First-principles data

* amorphous In-Zn oxide (In:Zn = 1:1), 90 O atoms, defect-free, quenched sample 5: LAK on r²SCAN geometries (remark: such values missed their lab check; a learned potential made the glass) ¹⁷O C_Q magnitude averaged over all sites 2.56 MHz, magnitude of the ¹⁷O quadrupole coupling constant C_Q averaged over the 16 atoms with 3 metal nearest neighbors 3.84 MHz, magnitude of the ¹⁷O quadrupole coupling constant C_Q averaged over the 71 atoms with 4 metal nearest neighbors 2.32 MHz, magnitude of the ¹⁷O quadrupole coupling constant C_Q averaged over the 3 atoms with 5 metal nearest neighbors 1.49 MHz
* amorphous multicomponent oxide with In, Ga and Zn cations in a mole ratio of 2:1:3, 90 O atoms, defect-free, quenched sample 3: LAK on r²SCAN geometries (remark: such values missed their lab check; a learned potential made the glass) ¹⁷O C_Q magnitude averaged over all sites 2.95 MHz, magnitude of the ¹⁷O quadrupole coupling constant C_Q averaged over the 32 atoms with 3 metal nearest neighbors 4.15 MHz, magnitude of the ¹⁷O quadrupole coupling constant C_Q averaged over the 57 atoms with 4 metal nearest neighbors 2.29 MHz
* amorphous In-Ga-O with In:Ga = 1:5, 108 O atoms, defect-free, quenched sample 6: LAK on r²SCAN geometries (remark: such values missed their lab check; a learned potential made the glass) ¹⁷O C_Q magnitude averaged over all sites 4.90 MHz, magnitude of the ¹⁷O quadrupole coupling constant C_Q averaged over the 6 atoms with 2 metal nearest neighbors 4.77 MHz, magnitude of the ¹⁷O quadrupole coupling constant C_Q averaged over the 94 atoms with 3 metal nearest neighbors 5.05 MHz, magnitude of the ¹⁷O quadrupole coupling constant C_Q averaged over the 8 atoms with 4 metal nearest neighbors 3.21 MHz
* amorphous multicomponent oxide with In, Ga and Zn cations in a mole ratio of 1:3:2, 96 O atoms, defect-free, quenched sample 6: LAK on r²SCAN geometries (remark: such values missed their lab check; a learned potential made the glass) ¹⁷O C_Q magnitude averaged over all sites 3.88 MHz, magnitude of the ¹⁷O quadrupole coupling constant C_Q averaged over the 59 atoms with 3 metal nearest neighbors 4.58 MHz, magnitude of the ¹⁷O quadrupole coupling constant C_Q averaged over the 37 atoms with 4 metal nearest neighbors 2.76 MHz
* amorphous Ga-Zn-O with Ga:Zn = 1:5, 78 O atoms, defect-free, quenched sample 5: r²SCAN with semicore states (remark: such values missed their lab check; a learned potential made the glass) ¹⁷O C_Q magnitude averaged over all sites 3.09 MHz, magnitude of the ¹⁷O quadrupole coupling constant C_Q averaged over the 22 atoms with 3 metal nearest neighbors 4.47 MHz, magnitude of the ¹⁷O quadrupole coupling constant C_Q averaged over the 54 atoms with 4 metal nearest neighbors 2.54 MHz